Simulation summary

Formula	Space group	System	Method	Remark	Result
BeMg2Te2Se	Cm	-	HSE12	-	computed smallest direct gap 2.693 eV
orthorhombic LuTeF	No. 63	-	PBEsol+D3	-	computed smallest direct gap 1.924 eV
orthorhombic Sr2TaNO3	No. 71	(001)-plane biaxial strain: +3%, cell clamped out of plane	N12	-	elastic strain energy 25.91 meV per atom; mean biaxial stress (tension positive) 9.263 GPa
rhombohedral MnFe3	No. 166	-	MEAM (force field)	without LO-TO splitting	top zone-centre optical mode 277 cm-1
MgCd4Zn2Te7	Imm2	+2% uniaxial strain along [100]	PET-MAD-S 1.6 (machine-learned potential)	-	cell volume per atom 33.2 Å3/atom
rhombohedral Al13C2	No. 166	-	r²SCAN	-	average DOS within approximately ±0.4 eV of the Fermi level 0.321 states/eV per atom; Voigt–Reuss–Hill shear modulus 25.97 GPa; VRH Young's modulus 69.57 GPa; elastic constant C11 103.2 GPa; elastic constant C12 51.00 GPa; elastic constant C13 53.63 GPa
monoclinic V2MoTe6	No. 12	uniaxially strained by +1.5% along [100]	rVV10	-	computed band gap 0.00 eV
scheelite-type KTcO4	I41/a	-1.6% biaxial strain in the (001) plane	GGA-PBEsol	-	frequency of the lowest Γ-point optical mode (negative values denote imaginary frequencies) 61.89 cm-1; average high-frequency dielectric constant 2.860; long-wavelength index of refraction (isotropic average) 1.691; Δn (ne − no) 0.048